DFT results

intermetallic Ca2PtAg (space group Fm-3m), spin-orbit: if heavy
functional: the bands' velocities (r²SCAN, with PBEsol's spin-orbit correction)
r2SCAN plasma frequency: 5.12 eV

AlW(BO3)2 (space group R-3)
functional: r²SCAN+U
mean atomic volume: 9.0 Å³/atom